HSE06 gives Sm2(CN2)3 in C2/m (remark: 4f levels left out) a calculated least direct gap of 3.73 eV and a calculated band gap with spin-orbit coupling of 3.56 eV.